{"compound": "4H-SiC", "system": "oxygen–phosphorus defect pair (O_i–P_Si), 4H, q = -1, Cs symmetry", "method": "PBEsol at r2SCAN's lattice", "P–O bond length at the defect [Å]": 1.785}